DFT results

Compound & Space group & Theory & Remark & Energy relative to the Pnc2 order [meV/atom] \\
\hline
MnZnF4 & P-1 & r2SCAN+rVV10 & not the ground state; doubtful: it includes the strain energy of another functional's geometry & 1.093 \\